DFT results

## Hf2Zr2NbN5 (space group I4mm), (110) surface, 4.5 Å film
PBEsol results
mean density of states in a window of roughly ±0.2 eV centred on E$_F$: 0.489 states/eV per atom

## Ba$_2$AuO$_4$(001) surface (space group I4/mmm, no. 139), thickness t = 12.9 Å
optPBE-vdW results
mean density of states in a window of roughly ±0.2 eV centred on E$_F$: 0.135 states/eV per atom

## TaNbCAs (space group P-3m1), Sn substituting for As, 1 in 8
SevenNet-0 (machine-learned potential) results
substitution energy E$_{sub}$: 1.11 eV

## Fe$_4$Ni (space group R$\bar{3}$m, no. 166)
PBEsol results
remark: doubtful
magnetic moment: 0.44 μB/atom
measured: Fe0.8Ni0.2 (alloy): saturation moment per atom = 2.22 μB

## Ga$_2$NP (space group P1, no. 1), Se dopant on a P site (SeP) (site 2 of 2), sublattice concentration 1/8
HSE06 results
remark: doubtful: it includes the strain energy of another functional's geometry
substitution energy E$_{sub}$: 0.68 eV

## MgZrIrIn(110) surface (space group F$\bar{4}$3m, no. 216), thickness t = 6.9 Å
r2SCAN results
E$_{surf}$: 1.50 J/m^2

## Sr4MgLa (space group Amm2)
r2SCAN results
volume: 45.7 A^3/atom

## La3ScN2O3 (space group Cm)
HSE06 results
remark: doubtful: the cell and its end members may not have kept one structure
energy of mixing ΔE$_{mix}$ (reference states: La$_4$N$_2$O$_3$ and Sc$_4$N$_2$O$_3$, both in space group C2/m): 68.53 meV per atom